Calculated properties

product complex of the gas-phase ligand exchange Rh(acac)(cod) + SiH2I2 → Rh(cod)I + SiH2IOC(CH3)(CHC(CH3)(O)), singlet; acac: acetylacetonate, cod: 1,5-cyclooctadiene | PBE0-D3(BJ)//ωB97X-D3(BJ) (remark: not checked against measurements) | H_rel (298 K, separated reactants as zero): -97.1 kJ mol⁻¹
reactant adduct in the vapor-phase ligand-exchange step WO(C₂H₅)F₃ + Zn(C₂H₅)₂ → WO(C₂H₅)₂F₂ + Zn(C₂H₅)F, multiplicity: singlet | PBE0-D3(BJ)//ωB97X-D3(BJ) (remark: not checked against measurements) | H_rel (298 K, separated reactants as zero): -15.8 kJ mol⁻¹
product complex of the gas-phase ligand exchange Mo((CH3)3CN)2(N(CH3)2)2 + AlH(CH3)2 → MoH((CH3)3CN)2(N(CH3)2) + Al(N(CH3)2)(CH3)2, multiplicity: singlet | PBE0-D3(BJ)//ωB97X-D3(BJ) (remark: not checked against measurements) | H_rel (298 K, separated reactants as zero): -205.9 kJ mol⁻¹
post-reaction complex for the gas-phase ligand metathesis Ta(CH₃)₄Cl + Al(CH₃)₃ → Ta(CH₃)₅ + Al(CH₃)₂Cl, multiplicity: singlet | ωB97M-V//ωB97X-D3(BJ) (remark: not checked against measurements) | H_rel (298 K, separated reactants as zero): -45.9 kJ mol⁻¹